DFT results

CH3N(CH3)CH2C(CH3)(O)O* → CH3N(CH3)CH2C(CH3)O* + O* on Cu(111); RPBE//rev-vdW-DF2 (remark: not checked against measurements); reaction energy for separately adsorbed reactants and products: 0.16 eV
zinc-blende GaN co-doped with 8.33% Be on the cation sublattice and 8.33% O on the anion sublattice, stress-free, one quasi-random Ga44Be4N44O4 cell; HSE06 on r2SCAN+rVV10 geometries (remark: this method missed its lab check); calculated bandgap energy (counting any defect levels): 3.19 eV
hydroxyl-terminated wurtzite ZnO(0001) with bridging OH at a surface density of 5.6 nm⁻², surface O atom (bonded to 2 H and Zn; donating an H bond to O, donating an H bond to S; 0.6 Å above the adsorbate-free surface's top heavy atom) beside reacted H2S (split into SH (on Zn) and H (on O)), coverage 0.92 per nm²; HSE06 ΔSCF on r2SCAN+rVV10 geometries (remark: its lab check passed, but had no case like this; the slab has an unscreened polarization field; the slab's own field lowers the top's lines by roughly 0.2 eV against the substrate's; other products may be lower); oxygen 1s ionisation energy referred to the adsorbate-free surface's vacuum level after calibration against a single measured line: 535.97 eV; O 1s CLS relative to the substrate component: 2.85 eV
diffusion of the B interstitial or interstitialcy along the Σ5 (210)[001] symmetric tilt grain boundary in diamond-cubic Si, charge 0; GGA-PBEsol (remark: not checked against measurements); migration activation energy Ea,m parallel to [001]: 1.09 eV; migration activation energy Ea,m parallel to [1-20]: 1.11 eV; lowest activation energy for migration along the boundary minus that in the bulk: 0.36 eV; migration barrier in the easiest direction minus the bulk's, plus the segregation energy: -0.25 eV
TaCl2⁻ + NH2 channel of dissociative attachment to TaCl2(NH2) in the gas phase; r2SCAN-D4//ωB97X-D3(BJ) (remark: not checked against measurements; a ground state's spin is unsure); thermodynamic threshold (T = 0 K): 3.19 eV
clean AlN(10-10), gain peak (mostly the N-H stretch of NH bonded to three Al) in the infrared difference spectrum (after less before, reacting groups only, field normal to the surface, 20 cm-1 line width) of the step N2H4(g) → N2H3* + H* (at two bonded surface atoms (bare Al and bare N)), 1.2 nm² cell; r2SCAN+rVV10 (remark: not checked against measurements; the product may have lower forms); increase in IIR per cell, reported as one line of the same peak amplitude: 3.3 km/mol
SiH(NMe2)3 adsorbed on amorphous Al2O3 with 7.2 OH per nm², coverage 0.90 per nm², intact; rev-vdW-DF2//r2SCAN+rVV10 (remark: not checked against measurements; one small patch, and a learned potential made the glass; the surface is metastable, as it has a lower form); adsorption energy (negative if bound): -1.26 eV
an O vacancy near the interface of amorphous SiO2 on amorphous InGaZnO4, 3.3 Å into the amorphous InGaZnO4 from interface 1; HSE (remark: one site in one model; shallow levels aren't counted; includes a wider rearrangement of the stack; a lower structure may be missing); stable charge state q for any EF in the a-InGaZnO4 gap: 2 e